formula	case	method	remark	¹⁷O quadrupole coupling constant (C_Q) [MHz]
low-density non-crystalline InGaZnO4 (mass density 5.24 g/cm³)	O atom (bonded to 2 In and 1 Zn; 3.10 Å from the defect) at interstitial H (charge +1; as a hydroxyl; nearest metals Zn at 2.6 Å, Zn at 2.6 Å, In at 2.8 Å, In at 2.9 Å and Ga at 3.2 Å)	LAK on r2SCAN geometries	such values missed their lab check; a learned potential made the glass	5.01